Calculated properties

crystal  space group  functional  Tc (aniso. Eliashberg) [K]
Ti2AsTe2  R-3m  anisotropic Eliashberg theory in PBEsol  0.0